Calculated properties

EtSH adsorbed on θ-TaN(0001), with a full layer of NH in the places of the next N, coverage 1.12 per nm², intact / r²SCAN+rVV10 (remark: not checked against measurements; an idealized termination) / E_ad (negative values indicate attraction to the surface) -0.43 eV
SiH2I2 adsorbed on Si(111) with monolayer CH3 termination of the top Si atoms, molecular adsorption, coverage 0.87 nm⁻² / r²SCAN+rVV10 (remark: not checked against measurements) / E_ad (negative values indicate attraction to the surface) -0.35 eV
CH3CH2CH3* on NiSi(010) (Ni/Si termination, cell with b < a < c) / optB88-vdW//rev-vdW-DF2 (remark: the same calculation in rev-vdW-DF2 missed its lab check) / adsorption energy, with more negative values meaning stronger binding -0.39 eV / formation energy with CH4(g) and H2(g) as reference states 0.95 eV
AlH(CH3)I adsorbed on the (110) facet of Al3Ta with Al as the terminating layer / RPBE//rev-vdW-DF2 (remark: the same calculation in rev-vdW-DF2 missed its lab check) / adsorption energy, with more negative values meaning stronger binding -1.39 eV / energy of formation from Al(s), CH4(g), HI(g) and H2(g) -1.29 eV